Calculated properties

ωB97X-D3(BJ) run on gas-phase oxidative addition Mo(CH2CHCH2)Cp(CO) + SiH2Cl2 → Mo(CH2CHCH2)(SiH2Cl)CpCl(CO) finished: reaction entropy at 298 K and 1 bar = -194.1 J/(mol K), zero-point contribution to the reaction enthalpy = 10.7 kJ/mol
ωB97X-D3(BJ) run on gas-phase protolysis Ir(MeCp)(chd) + HI → Ir(chd)I + MeCpH, MeCpH: 1-methylcyclopentadiene, chd: 1,3-cyclohexadiene finished: reaction entropy at 298 K and 1 bar = 50.3 J/(mol K), zero-point contribution to the reaction enthalpy = 9.7 kJ/mol
ωB97X-D3(BJ) run on gas-phase ligand exchange Ni(EtCp)2 + AlH3 → NiH(EtCp) + AlH2(EtCp) finished: reaction entropy at 298 K and 1 bar = 48.5 J/(mol K), zero-point contribution to the reaction enthalpy = 3.7 kJ/mol
ωB97X-D3(BJ) run on abstraction TiI4(g) + CH3(g) → TiI3(g) + CH3I(g) finished: reaction entropy at 298 K and 1 bar = 29.8 J/(mol K), zero-point contribution to the reaction enthalpy = 16.0 kJ/mol
ωB97X-D3(BJ) run on exchange reaction AlH(CH3)2(g) + SiH2I2(g) → Al(CH3)2I(g) + SiH3I(g) finished: reaction entropy at 298 K and 1 bar = -3.6 J/(mol K), zero-point contribution to the reaction enthalpy = 4.0 kJ/mol
ωB97X-D3(BJ) run on gas-phase reaction WF6 + Si(OH)2(OSiH3)2 → W(OSi(OH)(OSiH3)2)F5 + HF, second reactant: a molecular model of a geminal silanol; surface modeled: silica finished: reaction entropy at 298 K and 1 bar = -33.1 J/(mol K), zero-point contribution to the reaction enthalpy = -4.9 kJ/mol
ωB97X-D3(BJ) run on gas-phase abstraction Cu(iPr-amd) + H → Cu(CH3CH(CH3)NC(CH3)NC(CH3)CH3) + H2, iPr-amd: N,N'-diisopropylacetamidinate finished: reaction entropy at 298 K and 1 bar = 12.7 J/(mol K), zero-point contribution to the reaction enthalpy = -7.2 kJ/mol
ωB97X-D3(BJ) run on gas-phase silylation reaction Pt(CH2CHCH2)2 + Si2H6 → Pt(CH2CHCH2)(SiH3) + SiH3CH2CHCH2 finished: reaction entropy at 298 K and 1 bar = 64.4 J/(mol K), zero-point contribution to the reaction enthalpy = -2.1 kJ/mol
ωB97X-D3(BJ) run on exchange reaction MoO2F2(g) + Zn(C2H5)2(g) → MoO2(C2H5)F(g) + Zn(C2H5)F(g) finished: reaction entropy at 298 K and 1 bar = 7.3 J/(mol K), zero-point contribution to the reaction enthalpy = 0.1 kJ/mol
ωB97X-D3(BJ) run on gas-phase reaction Al(CH3CH(CH3)O)(CH3)2 + Si(NH2)4 → Al(NHSi(NH2)3)(CH3CH(CH3)O)(CH3) + CH4, second reactant: a molecular model of an amino group; surface modeled: silicon nitride (remark: the new group bends back onto the metal, which a surface may not allow) finished: reaction entropy at 298 K and 1 bar = -63.5 J/(mol K), zero-point contribution to the reaction enthalpy = 2.7 kJ/mol
ωB97X-D3(BJ) run on the gas-phase oxidative addition Rh(EtCp)(CO) + H2 → RhH2(EtCp)(CO) finished: reaction entropy at 298 K and 1 bar = -127.8 J/(mol K), zero-point contribution to the reaction enthalpy = 20.5 kJ/mol
ωB97X-D3(BJ) run on gas-phase ligand exchange Al(CH3CH(CH3)O)(CH3)2 + AlH3 → AlH(CH3CH(CH3)O)(CH3) + AlH2(CH3) finished: reaction entropy at 298 K and 1 bar = 9.7 J/(mol K), zero-point contribution to the reaction enthalpy = 1.7 kJ/mol
ωB97X-D3(BJ) run on gas-phase proton-transfer reaction WF6 + N2H4 → W(NH2NH)F5 + HF finished: reaction entropy at 298 K and 1 bar = -6.8 J/(mol K), zero-point contribution to the reaction enthalpy = -6.1 kJ/mol
ωB97X-D3(BJ) run on the gas-phase abstraction AlF3 + CH3 → AlF2 + CH3F finished: reaction entropy at 298 K and 1 bar = 15.0 J/(mol K), zero-point contribution to the reaction enthalpy = 16.7 kJ/mol
ωB97X-D3(BJ) run on the gas-phase ligand exchange YCl3 + AlH3 → YHCl2 + AlH2Cl finished: reaction entropy at 298 K and 1 bar = 26.7 J/(mol K), zero-point contribution to the reaction enthalpy = -1.2 kJ/mol
ωB97X-D3(BJ) run on gas-phase silylation reaction MoF5 + SiH4 → Mo(SiH3)F4 + HF finished: reaction entropy at 298 K and 1 bar = 13.5 J/(mol K), zero-point contribution to the reaction enthalpy = 1.5 kJ/mol
ωB97X-D3(BJ) run on the gas-phase protolysis ZrCl4 + N2H4 → Zr(NH2NH)Cl3 + HCl finished: reaction entropy at 298 K and 1 bar = -6.7 J/(mol K), zero-point contribution to the reaction enthalpy = -11.7 kJ/mol
ωB97X-D3(BJ) run on gas-phase reaction Hf(CH3)2Cp2 + Si(OH)(OSiH3)3 → Hf(OSi(OSiH3)3)(CH3)2Cp + CpH, second reactant: a molecular model of a lone silanol; surface modeled: silica finished: reaction entropy at 298 K and 1 bar = 0.3 J/(mol K), zero-point contribution to the reaction enthalpy = -7.1 kJ/mol
ωB97X-D3(BJ) run on insertion reaction MoOF4 + SiH2 → MoO(SiH2F)F3 in the gas phase finished: reaction entropy at 298 K and 1 bar = -132.7 J/(mol K), zero-point contribution to the reaction enthalpy = 15.9 kJ/mol
ωB97X-D3(BJ) run on MoO2Br2 + Si2H6 → Mo(SiH3O)2Br2 (addition, gas phase) finished: reaction entropy at 298 K and 1 bar = -137.3 J/(mol K), zero-point contribution to the reaction enthalpy = 9.4 kJ/mol
ωB97X-D3(BJ) run on gas-phase ligand exchange MoHCp(CO)3 + AlH3 → MoH2(CO)3 + AlH2Cp (remark: a species has a lower, rearranged form) finished: reaction entropy at 298 K and 1 bar = 50.8 J/(mol K), zero-point contribution to the reaction enthalpy = 0.9 kJ/mol
ωB97X-D3(BJ) run on exchange reaction Ni(CH2CHCH2)2(g) + Zn(C2H5)2(g) → Ni(CH2CHCH2)(C2H5)(g) + Zn(CH2CHCH2)(C2H5)(g) finished: reaction entropy at 298 K and 1 bar = 22.7 J/(mol K), zero-point contribution to the reaction enthalpy = -4.0 kJ/mol
ωB97X-D3(BJ) run on exchange reaction TaBr5(g) + Zn(C2H5)2(g) → Ta(C2H5)Br4(g) + Zn(C2H5)Br(g) finished: reaction entropy at 298 K and 1 bar = 3.8 J/(mol K), zero-point contribution to the reaction enthalpy = 2.7 kJ/mol
ωB97X-D3(BJ) run on gas-phase ligand exchange Cu(acac)2 + AlH(CH3)2 → CuH(acac) + Al(acac)(CH3)2, acac: acetylacetonate finished: reaction entropy at 298 K and 1 bar = 5.5 J/(mol K), zero-point contribution to the reaction enthalpy = 3.9 kJ/mol
ωB97X-D3(BJ) run on gas-phase abstraction MoH2Cp2 + H → MoHCp2 + H2 finished: reaction entropy at 298 K and 1 bar = 26.5 J/(mol K), zero-point contribution to the reaction enthalpy = 0.9 kJ/mol
ωB97X-D3(BJ) run on the gas-phase oxidative addition CoCl2 + HCl → CoHCl3 (remark: spin-contaminated; a species has a lower, rearranged form) finished: reaction entropy at 298 K and 1 bar = -121.5 J/(mol K), zero-point contribution to the reaction enthalpy = 4.3 kJ/mol
ωB97X-D3(BJ) run on insertion reaction GeCl4 + SiCl2 → GeCl3SiCl3 in the gas phase finished: reaction entropy at 298 K and 1 bar = -163.2 J/(mol K), zero-point contribution to the reaction enthalpy = 6.0 kJ/mol
ωB97X-D3(BJ) run on the gas-phase protolysis ScCl3 + CH3OH → Sc(CH3O)Cl2 + HCl finished: reaction entropy at 298 K and 1 bar = 9.4 J/(mol K), zero-point contribution to the reaction enthalpy = -11.1 kJ/mol
ωB97X-D3(BJ) run on vapor-phase oxidative addition (OA) step Rh(CH2CHCH2)(CO) + HI → RhH(CH2CHCH2)I(CO) finished: reaction entropy at 298 K and 1 bar = -145.8 J/(mol K), zero-point contribution to the reaction enthalpy = 11.4 kJ/mol
ωB97X-D3(BJ) run on gas-phase reaction CH3C(O)OH + Si(NH2)4 → NH3 + Si(NH2)3(OC(O)(CH3)), second reactant: a molecular model of an amino group; surface modeled: silicon nitride finished: reaction entropy at 298 K and 1 bar = -8.9 J/(mol K), zero-point contribution to the reaction enthalpy = -4.7 kJ/mol
ωB97X-D3(BJ) run on the gas-phase protolysis RhH(CO)4 + N2H4 → Rh(NH2NH)(CO)4 + H2 (remark: a species has a lower, rearranged form) finished: reaction entropy at 298 K and 1 bar = -33.3 J/(mol K), zero-point contribution to the reaction enthalpy = -21.0 kJ/mol
ωB97X-D3(BJ) run on exchange reaction MoO2Br2(g) + SiH2Cl2(g) → MoH(O)2Br(g) + SiHBrCl2(g) finished: reaction entropy at 298 K and 1 bar = 14.9 J/(mol K), zero-point contribution to the reaction enthalpy = -2.3 kJ/mol